DFT results

cubic CuPd (Pm-3m), [100] tensile deformation with full transverse and shear relaxation / r²SCAN (remark: this method missed its lab check; in r2SCAN an instability sets in before the peak) / ideal tensile strength (first maximum of the true stress): 1.71 GPa / σ_ideal/E: 0.030